Mg$_{\mathrm{Cu}}$ in Cu$_3$STe$_3$V (R3m) was studied in r²SCAN with HSE06 band edges (remark: further charges may be stable), where its N$_{unpaired}$ (q = -1) equals 2. Co$_{\mathrm{Pd}}$ in Ba$_2$CaPd$_3$O$_6$ (barium calcium palladium oxide) (Fmmm) (at (x, y, z) = (0.33, 0, 0), Wyckoff 8g) was studied in r²SCAN with HSE06 band edges (remark: further charges may be stable), where its N$_{unpaired}$ (q = -1) equals 2. Nb on Sn's site in 4H-SnS2 (P63mc) was studied in r²SCAN+rVV10 with HSE06 band edges, where its N$_{unpaired}$ (q = -1) equals 2. V$_{\mathrm{Ta}}$ in AlTaO$_4$ (aluminum tantalum oxide) (C2/m) was studied in r²SCAN with HSE06 band edges, where its N$_{unpaired}$ (q = +3) equals 2. F$_{\mathrm{O}}$ in Ba$_2$Hf$_3$O$_8$ (barium hafnium oxide) (C2/m) (Wyckoff position 8j (0.09, 0.22, 0.89)) was studied in r²SCAN with HSE06 band edges, where its N$_{unpaired}$ (q = -1) equals 0.00. Within r²SCAN with HSE06 band edges, Hf$_{\mathrm{Ba}}$ in Ba$_3$HfF$_{10}$ (barium hafnium fluoride) (Cmcm) (on the 4c site with fractional coordinates (0, 0.11, 0.25)) is found to have a N$_{unpaired}$ (q = -2) of 2. Te on Mo's site in 2H-MoTe2 (P63/mmc) was studied in r²SCAN+rVV10 with HSE06 band edges, where its N$_{unpaired}$ (q = -2) equals 0.00. In$_{\mathrm{i}}$ in In$_7$GaP$_8$ (indium gallium phosphide) (F$\bar{4}$3m) was studied in r²SCAN+rVV10 with HSE06 band edges (remark: further charges may be stable), where its N$_{unpaired}$ (q = +3) equals 0.00, its N$_{unpaired}$ (q = +2) equals 1 and its N$_{unpaired}$ (q = +1) equals 0.00. Al$_{\mathrm{i}}$ in GaAlN$_2$ (gallium aluminum nitride) (Pmc2$_1$) was studied in r²SCAN with HSE06 band edges, where its N$_{unpaired}$ (q = -1) equals 0.00. Within r²SCAN with HSE06 band edges, N$_{\mathrm{O}}$ in Cd$_3$ZnO$_4$ (cadmium zinc oxide) (Pmn2$_1$) (Wyckoff position 4b at (0.23, 0.68, 0.6)) is found to have a N$_{unpaired}$ (q = 0) of 1. Within r²SCAN with HSE06 band edges, V$_{\mathrm{Nb}}$ in Ba$_4$Nb$_2$O$_{12}$Te (R3m) (at (0, 0, 0.29), Wyckoff 3a) is found to have a N$_{unpaired}$ (q = -2) of 1 and a N$_{unpaired}$ (q = -3) of 0.00. Within r²SCAN with HSE06 band edges, Co on Ca's site in rock-salt CaO (Fm-3m) is found to have a N$_{unpaired}$ (q = +3) of 2.